DFT results

According to r²SCAN, fcc Cu with interstitial C at its Σ5 (210)[001] symmetric tilt grain boundary (uniaxial tensile strain along the GB normal at 0 K with fixed transverse dimensions, one carbon atom per 0.14 nm² of GB, bicrystal of 30 sites, 3.6 Å wide at its narrowest, 12 Å between GBs, strain measured from the undoped bicrystal's length) has a length of the most elongated Cu–Cu bond at the maximum stress of 3.11 angstrom, a radius of the largest void, to the nearest nucleus, at the highest stress of 1.8 angstrom and a maximum lateral displacement between neighbouring atoms at peak stress of 0.1 angstrom.